* Ga2 In2 Se5 Te1 (No. 1), neutral selenium vacancy (V<sub>Se</sub>) (site 1 of 5), supercell size: 30 atoms, reference: pure elements: HSE06+D3(BJ) (remark: doubtful: it includes the strain energy of another functional's geometry) energy of formation 1.32 eV
* Se8 Sn2 Ta1 Ti1 (No. 12), neutral tin self-interstitial (Sn<sub>i</sub>), supercell size: 24 atoms, reference: pure elements: PET-OMAD-S (machine-learned potential) (remark: doubtful: it includes the strain energy of another functional's geometry) energy of formation 0.20 eV
* Co1 Ru1 Si3 V1 (No. 160), neutral ruthenium vacancy (Vac<sub>Ru</sub>), supercell size: 24 atoms, reference: pure elements: GGA-PBEsol energy of formation 1.20 eV
* As1 Ba2 N1 Zn1 (No. 11), neutral arsenic self-interstitial (As<sub>i</sub>), supercell size: 30 atoms, reference: pure elements: r2SCAN meta-GGA energy of formation 1.63 eV
* Ag2Te2Se (P-1), neutral H interstitial, 30-atom cell, from the pure elements: optB88-vdW (remark: doubtful: it includes the strain energy of another functional's geometry) energy of formation 0.59 eV
* Pt9 Sn1 Zn2 (No. 123), neutral zinc vacancy (V<sub>Zn</sub>), supercell size: 24 atoms, reference: pure elements: r2SCAN meta-GGA energy of formation 2.27 eV
* Hf5AgSn3 (P63/mcm), neutral Hf-on-Ag antisite, 36-atom cell, from the pure elements: r²SCAN-L (remark: doubtful: it includes the strain energy of another functional's geometry) energy of formation 1.08 eV
* Sr2Rh4Sn3Sb (P-4m2), neutral Rh vacancy (site 1 of 3), 30-atom cell, from the pure elements: HSE06 hybrid DFT (remark: doubtful: it includes the strain energy of another functional's geometry) energy of formation 1.33 eV
* Cr1 Mo2 N4 Ru1 (No. 156), neutral ruthenium vacancy (V<sub>Ru</sub>), supercell size: 32 atoms, reference: pure elements: r²SCAN-L (remark: doubtful: it includes the strain energy of another functional's geometry) energy of formation -2.48 eV
* S1 Sb4 Te2 (No. 166), neutral antimony antisite on the tellurium site (Sb<sub>Te</sub>), supercell size: 28 atoms, reference: pure elements: r²SCAN+D4 (remark: doubtful: it includes the strain energy of another functional's geometry) energy of formation 0.36 eV
* CdHg3Zn3Te7 (R3m), neutral Zn-on-Hg antisite (site 2 of 3), 42-atom cell, from the pure elements: DFT-LDA (remark: doubtful: it includes the strain energy of another functional's geometry) energy of formation -0.42 eV
* Bi1 La1 O3 (No. 148), neutral bismuth antisite on the lanthanum site (Bi<sub>La</sub>), supercell size: 30 atoms, reference: pure elements: optB88-vdW (remark: doubtful: it includes the strain energy of another functional's geometry) energy of formation 5.90 eV